{"formula": "ZrO₂ with the monoclinic P21/c structure and dual cation substitution by Mg (3.12%) and W (3.12%)", "case": "fully relaxed Zr₃₀MgWO₆₄ supercell, one special quasi-random structure", "xc": "PBEsol", "remark": "not checked against measurements", "calculated band gap (counting any defect levels) [eV]": 2.4}
{"formula": "gas-phase reaction SiMe3(NHiPr) → SiMe3 + NHiPr", "xc": "PBE0-D3(BJ)", "remark": "not checked against measurements", "bond dissociation enthalpy at 298 K [kJ/mol]": 407.5, "reaction entropy at 298 K and 1 bar [J/(mol K)]": 185}